DFT results

KGeF3 in P21/m, monoclinic / SOGGA (remark: doubtful: it includes the strain energy of another functional's geometry) / heat of formation: -2.43 eV per atom
Ga4TeSe2S in P2/m / SG4 (remark: doubtful: it includes the strain energy of another functional's geometry) / heat of formation: -0.46 eV per atom
Zr2AuZn in P4/mmm, tetragonal / r2SCAN+SOC / heat of formation: -0.42 eV per atom
MgSc3S in Pm-3m, cubic / PET-OMAD-S (machine-learned potential) / heat of formation: -0.79 eV per atom
BaMgCu in P4/nmm, tetragonal / PET-MAD-S 1.6 (machine-learned potential) (remark: doubtful: it relaxed to a cell whose proportions differ from the given one's by over 8%) / heat of formation: -0.05 eV per atom
HfZr2TiN4 in C2/m, monoclinic / hybrid DFT (HSE06) (remark: doubtful: it includes the strain energy of another functional's geometry) / heat of formation: -1.79 eV per atom
Sc8MnFeCu6 in Fmmm, orthorhombic / PET-OMat-S (machine-learned potential) / heat of formation: -0.20 eV per atom
Bi3AsS6 in Cmc21, orthorhombic / PET-MAD-S 1.6 (machine-learned potential) / heat of formation: -0.32 eV per atom
K4InBr4Cl in I4/m / DFT (r2SCAN) / heat of formation: -1.85 eV per atom
MgZr2Ir3 in P4/mmm, tetragonal / DFT-LDA (remark: doubtful: it includes the strain energy of another functional's geometry) / heat of formation: -0.70 eV per atom
MnPtSe4 in C2/m, monoclinic / r2SCAN+rVV10 (remark: not the ground state) / heat of formation: -0.55 eV per atom
TaW2S3Se3 in Cm / HSE06+D3(BJ) (remark: doubtful: it includes the strain energy of another functional's geometry) / heat of formation: -0.89 eV per atom